Computed values

compound & system & functional & remark & result \\
\hline
P substituted at the Ta position in non-crystalline TaN & unweighted average over sites & r²SCAN & not checked against measurements; a learned potential made the glass; some hops don't start from their lowest state; some hops differ from the host atom's; sites were chosen for an easy hop of the host's atom & attractive interaction energy with a neighbouring Ta vacancy (negative if repulsive) 0.30 eV; vacancy-assisted diffusion activation energy measured from the Ta self-diffusion value (difference of migration barriers, less the binding to the vacancy) -1.21 eV \\
Pd on Ta's site in amorphous TaN & mean over sites & RPBE on r2SCAN geometries & not checked against measurements; a learned potential made the glass; some hops differ from the host atom's; only 2 sites gave a value; sites were chosen for an easy hop of the host's atom & attractive interaction energy with a neighbouring Ta vacancy (negative if repulsive) 0.36 eV \\
W on Ta's site in amorphous Ru37Ta37N26 & mean over sites & PBEsol on r2SCAN geometries & not checked against measurements; a learned potential made the glass; some hops differ from the host atom's; only 2 sites gave a value; sites were chosen for an easy hop of the host's atom & attractive interaction energy with a neighbouring Ta vacancy (negative if repulsive) -0.07 eV; vacancy-assisted diffusion activation energy measured from the Ta self-diffusion value (difference of migration barriers, less the binding to the vacancy) 0.13 eV \\
W substituted at the Ta position in non-crystalline TaC & unweighted average over sites & r²SCAN & not checked against measurements; a learned potential made the glass; sites were chosen for an easy hop of the host's atom & attractive interaction energy with a neighbouring Ta vacancy (negative if repulsive) -0.14 eV; energy barrier for hopping into an adjacent Ta vacancy 1.60 eV; vacancy-assisted diffusion activation energy measured from the Ta self-diffusion value (difference of migration barriers, less the binding to the vacancy) 0.31 eV \\
Cu on Ta's site in amorphous Ta4N & mean over sites & RPBE on r2SCAN geometries & not checked against measurements; a learned potential made the glass; some hops differ from the host atom's; sites were chosen for an easy hop of the host's atom & attractive interaction energy with a neighbouring Ta vacancy (negative if repulsive) -0.04 eV; vacancy-assisted diffusion activation energy measured from the Ta self-diffusion value (difference of migration barriers, less the binding to the vacancy) -0.19 eV \\
B substituted at the Ta position in non-crystalline Ta$_2$N & unweighted average over sites & r²SCAN & not checked against measurements; a learned potential made the glass; some hops don't start from their lowest state; some hops differ from the host atom's; only 2 sites gave a value; sites were chosen for an easy hop of the host's atom & attractive interaction energy with a neighbouring Ta vacancy (negative if repulsive) -0.01 eV; vacancy-assisted diffusion activation energy measured from the Ta self-diffusion value (difference of migration barriers, less the binding to the vacancy) -0.54 eV \\
Cu substituted at the Ta position in non-crystalline Ni$_{50}$Ta$_{50}$ & unweighted average over sites & PBEsol on r2SCAN geometries & not checked against measurements; a learned potential made the glass; only 2 sites gave a value; sites were chosen for an easy hop of the host's atom & attractive interaction energy with a neighbouring Ta vacancy (negative if repulsive) -0.35 eV; energy barrier for hopping into an adjacent Ta vacancy 0.34 eV \\
Re on Ta's site in amorphous Ru50Ta50 & mean over sites & PBEsol on r2SCAN geometries & not checked against measurements; a learned potential made the glass; only 1 site gave a value; sites were chosen for an easy hop of the host's atom & attractive interaction energy with a neighbouring Ta vacancy (negative if repulsive) -0.06 eV \\
Ag substituted at the Ta position in non-crystalline Ru$_{50}$Ta$_{50}$ & unweighted average over sites & r²SCAN & not checked against measurements; a learned potential made the glass; only 2 sites gave a value; sites were chosen for an easy hop of the host's atom & attractive interaction energy with a neighbouring Ta vacancy (negative if repulsive) 0.08 eV; energy barrier for hopping into an adjacent Ta vacancy 0.65 eV \\
Re substituted at the Ta position in non-crystalline Ta$_4$N$_5$ & unweighted average over sites & PBEsol on r2SCAN geometries & not checked against measurements; a learned potential made the glass; sites were chosen for an easy hop of the host's atom & attractive interaction energy with a neighbouring Ta vacancy (negative if repulsive) -0.27 eV; energy barrier for hopping into an adjacent Ta vacancy 1.34 eV; vacancy-assisted diffusion activation energy measured from the Ta self-diffusion value (difference of migration barriers, less the binding to the vacancy) 0.35 eV \\
Cu substituted at the Ta position in non-crystalline Ta$_{50}$C$_{25}$N$_{25}$ & unweighted average over sites & r²SCAN & not checked against measurements; a learned potential made the glass; some hops differ from the host atom's; only 2 sites gave a value; sites were chosen for an easy hop of the host's atom & attractive interaction energy with a neighbouring Ta vacancy (negative if repulsive) 0.06 eV \\
Pd substituted at the Ta position in non-crystalline Ta$_{50}$Si$_{20}$N$_{30}$ & unweighted average over sites & PBEsol on r2SCAN geometries & not checked against measurements; a learned potential made the glass; sites were chosen for an easy hop of the host's atom & attractive interaction energy with a neighbouring Ta vacancy (negative if repulsive) 0.11 eV; energy barrier for hopping into an adjacent Ta vacancy 0.60 eV; vacancy-assisted diffusion activation energy measured from the Ta self-diffusion value (difference of migration barriers, less the binding to the vacancy) -1.24 eV \\
Nb on Ta's site in amorphous Ru50Ta50 & mean over sites & r²SCAN & not checked against measurements; a learned potential made the glass; only 2 sites gave a value; sites were chosen for an easy hop of the host's atom & attractive interaction energy with a neighbouring Ta vacancy (negative if repulsive) 0.02 eV; energy barrier for hopping into an adjacent Ta vacancy 0.78 eV \\
Mo substituted at the Ta position in non-crystalline Ta$_4$N & unweighted average over sites & r²SCAN & not checked against measurements; a learned potential made the glass; some hops differ from the host atom's; sites were chosen for an easy hop of the host's atom & attractive interaction energy with a neighbouring Ta vacancy (negative if repulsive) -0.13 eV; vacancy-assisted diffusion activation energy measured from the Ta self-diffusion value (difference of migration barriers, less the binding to the vacancy) 0.43 eV \\
Ti substituted at the Ta position in non-crystalline Ru$_{37}$Ta$_{37}$N$_{26}$ & unweighted average over sites & r²SCAN & not checked against measurements; a learned potential made the glass; only 2 sites gave a value; sites were chosen for an easy hop of the host's atom & attractive interaction energy with a neighbouring Ta vacancy (negative if repulsive) -0.08 eV; energy barrier for hopping into an adjacent Ta vacancy 1.03 eV; vacancy-assisted diffusion activation energy measured from the Ta self-diffusion value (difference of migration barriers, less the binding to the vacancy) -0.39 eV \\
Ru on Ta's site in amorphous TaN & mean over sites & PBEsol on r2SCAN geometries & not checked against measurements; a learned potential made the glass; some hops differ from the host atom's; some hops don't start from their lowest state; sites were chosen for an easy hop of the host's atom & attractive interaction energy with a neighbouring Ta vacancy (negative if repulsive) -0.17 eV; vacancy-assisted diffusion activation energy measured from the Ta self-diffusion value (difference of migration barriers, less the binding to the vacancy) -1.12 eV \\
Ru substituted at the Ta position in non-crystalline Cu$_{50}$Ta$_{50}$ & unweighted average over sites & r²SCAN & not checked against measurements; a learned potential made the glass; only 2 sites gave a value; sites were chosen for an easy hop of the host's atom & attractive interaction energy with a neighbouring Ta vacancy (negative if repulsive) -0.46 eV; energy barrier for hopping into an adjacent Ta vacancy 0.96 eV \\
Zn substituted at the Ta position in non-crystalline TaC & unweighted average over sites & RPBE on r2SCAN geometries & not checked against measurements; a learned potential made the glass; some hops differ from the host atom's; only 1 site gave a value; sites were chosen for an easy hop of the host's atom & attractive interaction energy with a neighbouring Ta vacancy (negative if repulsive) 0.42 eV \\
Si on Ta's site in amorphous Ta2N & mean over sites & r²SCAN & not checked against measurements; a learned potential made the glass; some hops don't start from their lowest state; only 2 sites gave a value; sites were chosen for an easy hop of the host's atom & attractive interaction energy with a neighbouring Ta vacancy (negative if repulsive) 0.30 eV; vacancy-assisted diffusion activation energy measured from the Ta self-diffusion value (difference of migration barriers, less the binding to the vacancy) -0.94 eV \\
Si on Ta's site in amorphous Ta36Si14N50 & mean over sites & r²SCAN & not checked against measurements; a learned potential made the glass; only 1 site gave a value; sites were chosen for an easy hop of the host's atom & attractive interaction energy with a neighbouring Ta vacancy (negative if repulsive) 0.00 eV; energy barrier for hopping into an adjacent Ta vacancy 0.90 eV; vacancy-assisted diffusion activation energy measured from the Ta self-diffusion value (difference of migration barriers, less the binding to the vacancy) -0.10 eV \\
Al on Ta's site in amorphous Ta50C25N25 & mean over sites & RPBE on r2SCAN geometries & not checked against measurements; a learned potential made the glass; only 2 sites gave a value; sites were chosen for an easy hop of the host's atom & attractive interaction energy with a neighbouring Ta vacancy (negative if repulsive) 0.30 eV \\